{"formula": "Ga at the (10-11)[1-210] symmetric tilt grain boundary in hcp Ru", "case": "most stable site, one solute atom per 0.66 nm²", "xc": "r²SCAN", "minimum Ga-Ru distance from the solute [angstrom]": 2.55, "Q_Bader(Ga solute) [e]": 0.39, "Voronoi volume of the Ga solute [Å³]": 13.3}